## polar orthorhombic (Pca21) Hf0.5Zr0.5O2 with Al on 6.25% of the cation sites and H on 3.12% of the anion sites, σ = 0, single SQS configuration, Hf15Zr15Al2O62H2
LDA results
remark: not checked against measurements
B_H: 222 GPa
Hill shear modulus, G_H: 104 GPa

## polar orthorhombic (Pca21) Hf0.5Zr0.5O2 with La on 6.25% of the cation sites and W on 3.12% of the cation sites, σ = 0, single SQS configuration, Zr15Hf14La2WO64
r²SCAN+rVV10 results
remark: not checked against measurements
B_H: 199 GPa
Hill shear modulus, G_H: 102 GPa

## polar orthorhombic (Pca21) HfO2 with La on 3.12% of the cation sites and V on 3.12% of the cation sites, σ = 0, single SQS configuration, Hf30LaVO64
r²SCAN+rVV10 results
remark: not checked against measurements
B_H: 193 GPa
Hill shear modulus, G_H: 106 GPa

## polar orthorhombic (Pca21) Hf0.5Zr0.5O2 with Sc on 6.25% of the cation sites and H on 3.12% of the anion sites, stress-free, one quasi-random Hf15Zr15Sc2O62H2 cell
PBEsol results
remark: not checked against measurements
B_H: 210 GPa
Hill shear modulus, G_H: 104 GPa